Simulation summary

4H-SiC, Cl-on-C substitution, 4H polytype, charge +3, C3v symmetry, atom: the defect's Cl, with 4 Si as neighbours
functional: RPBE at r2SCAN's lattice
single-atom (Einstein) wavenumber (stiffest axis, with all other atoms held): 293 cm-1